Computed values

With DFT-PBEsol, we obtain for 2H-CuAlO2 (P63/mmc) (+1% biaxial strain in the (11-20) plane) a strain-induced change in total energy of 2.563 meV atom⁻¹ and an average in-plane stress (σxx + σyy)/2 (tensile > 0) of 4.657 GPa.

With DFT-r2SCAN, we obtain for nine-layer rhombohedral BaO₃Ru (-3.6% uniaxial deformation along [112̄0]) a strain-induced change in total energy of 9.022 meV atom⁻¹ and a uniaxial tensile stress (negative in compression) of -5.892 GPa.

Calculations on Al₂As₂In₃P₃ (No. 44) (ε_biax = +1% in the (001) plane) with PET-MAD-S 1.6 (machine-learned potential) yield a strain-induced change in total energy of 1.434 meV atom⁻¹ and an average in-plane stress (σxx + σyy)/2 (tensile > 0) of 0.929 GPa.

Calculations on AlSiP (P3m1) (-3% biaxial strain in the (0001) plane) with DFT-r2SCAN yield a strain-induced change in total energy of 25.47 meV atom⁻¹ and an average in-plane stress (σxx + σyy)/2 (tensile > 0) of -6.903 GPa.

With SevenNet-l3i5 (machine-learned potential), we obtain for HRbS (No. 63) (ε_biax = +1% in the (001) plane) a strain-induced change in total energy of 0.379 meV atom⁻¹ and an average in-plane stress (σxx + σyy)/2 (tensile > 0) of 0.218 GPa.

Calculations on YPdP (P63/mmc) (+3% biaxial strain in the (0001) plane) with OFR2 yield a strain-induced change in total energy of 24.60 meV atom⁻¹ and an average in-plane stress (σxx + σyy)/2 (tensile > 0) of 7.260 GPa.

With r2SCAN+rVV10, we obtain for Pb4CdSTe4 (R-3m) (+3% uniaxial strain along [1-100], other dimensions held) a strain-induced change in total energy of 5.906 meV atom⁻¹ and a uniaxial tensile stress (negative in compression) of 1.907 GPa.

With r2SCAN+D3(BJ), we obtain for Bi₂BrISe₂ (No. 6) (+2.4% uniaxial deformation along [001]) a strain-induced change in total energy of 1.855 meV atom⁻¹ and a uniaxial tensile stress (negative in compression) of 0.718 GPa.

With DFT-PBEsol, we obtain for Ba₂H₇Re (No. 8) (+1.6% biaxial strain parallel to (001), zero out-of-plane strain) a strain-induced change in total energy of 2.082 meV atom⁻¹ and an average in-plane stress (σxx + σyy)/2 (tensile > 0) of 1.457 GPa.

Calculations on CuNbO₃ (No. 12) (ε_biax = +1.5% in the (100) plane) with DFT-r2SCAN yield a strain-induced change in total energy of 1.742 meV atom⁻¹ and an average in-plane stress (σxx + σyy)/2 (tensile > 0) of 1.352 GPa.

Calculations on Al₃GaN₃P (No. 8) (ε_biax = +1.5% in the (010) plane) with HISS yield a strain-induced change in total energy of 5.954 meV atom⁻¹ and an average in-plane stress (σxx + σyy)/2 (tensile > 0) of 4.953 GPa.

With PET-OMat-S+D3(BJ) (machine-learned potential), we obtain for CuF₃ (No. 12) (-2.4% biaxial strain parallel to (001), zero out-of-plane strain) a strain-induced change in total energy of 6.341 meV atom⁻¹ and an average in-plane stress (σxx + σyy)/2 (tensile > 0) of -3.488 GPa.